Compound  Symmetry  System  Method  Calculated Eg (direct) [eV]
ordered SrZr₀.₅Ti₀.₅O₃  I4/m, no. 87  (100) surface, film thickness 5.6 Å  HSE06  5.085